At the r2SCAN+U level, tetragonal AlFeO<sub>6</sub>Sr<sub>2</sub> (P4/mmm, no. 123) shows a net magnetization of 0.41 Bohr magnetons per atom.

According to r2SCAN+rVV10, tetragonal AsOSbSr<sub>4</sub> (I4mm, no. 107) has an enthalpy of formation of -1.86 eV atom⁻¹.

According to DFT (r2SCAN), tetragonal BaIn<sub>4</sub> (I4/mmm, no. 139) has an enthalpy of formation of -0.51 eV atom⁻¹.

At the DFT (r2SCAN) level, orthorhombic Ba<sub>5</sub>P<sub>4</sub> (Cmce, no. 64) shows a calculated energy gap of 1.20 eV.